Calculated properties

| compound | symmetry | case | method | remark | mean electron effective mass [electron masses] | observed |
|---|---|---|---|---|---|---|
| Cd$_3$Mg$_3$S$_5$Se | P31m | - | DFT (PBE) | - | 0.18 | - |
| brucite H$_2$MgO$_2$ | - | isolated sheet, 3-layer | rev-vdW-DF2 | - | 0.84 | - |
| zinc metasilicate | C2/m | - | PBE+rVV10L | - | 0.38 | - |
| rhombohedral bismuth telluride | R$\bar{3}$m | - | r2SCAN+D3(BJ) | - | 0.12 | electron mass 0.58 m_e (tetradymite, density-of-states) |
| O$_8$SiSnZn$_4$ | F$\bar{4}$3m | - | DFT (PBEsol) | - | 0.24 | - |
| AlGaN$_5$ScY$_2$ | Cm | - | DFT (PBE) | - | 0.37 | - |
| CdMgS$_4$Zn$_2$ | P3m1 | - | revPBE | - | 0.19 | - |
| Cd2PI | P3m1 | - | GLLB-SC | - | 0.14 | - |
| Cd$_2$Hg$_2$MgSe$_8$Zn$_3$ | Cm | - | DFT-LDA | - | 0.04 | - |
| HfO$_{12}$Sn$_2$Sr$_4$Zr | I4/m | - | DFT (PBEsol) | - | 0.46 | - |
| C$_3$CdMg$_2$N$_6$ | C2/m | - | DFT (PBEsol) | - | 1.05 | - |
| WSSe | P-3m1 | sheet, 4 layers | r2SCAN meta-GGA | - | 0.57 | - |
| Pb3SSeTe | I4mm | - | GLLB-SC | - | 0.30 | - |
| Al$_3$B$_2$InN$_6$ | P1 | - | SCAN | doubtful: the cells may differ in a second way, such as a distortion that only some of them made, so their differences needn't come from the stated change | 0.47 | - |
| rhombohedral GeSe | R3m | sheet, 1 layer | DFT (PBE) | - | 0.31 | - |
| Ge$_4$SeTe$_3$ | R3m | - | r2SCAN meta-GGA | - | 0.18 | - |
| SnSi5 | P3m1 | - | GLLB-SC | - | 0.30 | - |
| In$_6$SSe$_3$Te$_2$ | Cm | - | PBE+D3(BJ) | - | 0.08 | - |
| aluminium phosphate | I$\bar{4}$ | - | DFT (PBEsol) | - | 0.56 | - |
| Cd$_4$MgSe$_5$ | I$\bar{4}$m2 | - | PBE+D3(BJ) | - | 0.10 | - |
| Cl$_6$Cs$_2$GaNa | R$\bar{3}$m | - | r2SCAN+D3(BJ) | - | 0.83 | - |
| GeLi$_4$OS$_3$ | Cmc2$_1$ | - | rSCAN | - | 0.79 | - |
| GeSSeSn | Pmc2$_1$ | - | rev-vdW-DF2 | - | 0.30 | - |
| Br$_3$Cl$_3$Rb$_2$Te | Fmm2 | - | DFT-LDA | - | 0.37 | - |